DFT results

When Fe6Co5Ni in P-3m1 is calculated with SevenNet-l3i5 (machine-learned potential) (remark: without LO-TO splitting), the top zone-centre optical mode is 320 cm^-1.
We ran DFT (r2SCAN) on gold substituting for platinum in Fe6CoPt in I4/mmm (1 of 4 replaced) and found that its N(E) within ~0.4 eV of EF is 0.493 states/eV per atom, its spin polarization around the Fermi energy is -47.38 %, its total magnetization of the cell is 77.15 Bohr magnetons and its maximum spin magnetic moment on a single atom is 3.035 Bohr magnetons.
When gold substituting for chromium in A15 Cr3Ge (1 of 24 replaced) is calculated with DFT (PBEsol), the substitution energy E_sub is 2.70 eV.
When Ir substituting for Ti in Ti2Ag in I4/mmm (1 in 18) is calculated with DFT (PBEsol), the lattice parameter along the a axis is 2.806 Å, the c is 12.44 Å, the average distance from the dopant site to its 12 nearest neighbors is 2.812 Å and the relative change in volume per atom is -1.554 %.
When cadmium substituting for copper in Pd5AuCu2 in I4/mmm (12.5% Cd-doped) is calculated with hybrid DFT (HSE06), the N(E) within ~0.4 eV of EF is 0.559 states/eV per atom.
When the (001) surface of Sr2Rh3Sb4 in Fmmm (6.6 Å film) is calculated with DFT (r2SCAN), the γ_surf is 0.31 J m⁻².
We ran mTASK on Mg12RhIn3 in P4/mmm and found that its N(E) within ~0.4 eV of EF is 0.316 states/eV per atom.
When a (11-20)-oriented surface of ScMoC2 in P6_3/mmc (film 4.7 angstroms in thickness) is calculated with r2SCAN+rVV10, the γ_surf is 3.06 J m⁻².
We ran hybrid DFT (HSE06) on a neutral lanthanum-on-magnesium antisite in Mg2LaSi2 in I4/mmm (pure-element reservoirs, 25-atom supercell) (remark: doubtful: it includes the strain energy of another functional's geometry) and found that its formation energy E_f is 0.83 eV.
We ran DFT (PBEsol) on Ge substituting for Sb in Zr5RuSb3 in P63/mcm (1 in 12) and found that its substitution energy E_sub is -0.16 eV.
When the neutral sodium vacancy in ordered K1.5Na0.5ZnSn in Pm (pure-element reservoirs, 32-atom supercell) is calculated with r2SCAN+rVV10 (remark: doubtful: it includes the strain energy of another functional's geometry), the formation energy E_f is 1.06 eV.
When fluorine substituting for sulfur in 2H-NbS2 (1 of 16 replaced) is calculated with r2SCAN+SOC (remark: doubtful: the cells may differ in a second way, such as a distortion that only some of them made, so their differences needn't come from the stated change), the N(E) within ~0.4 eV of EF is 0.573 states/eV per atom.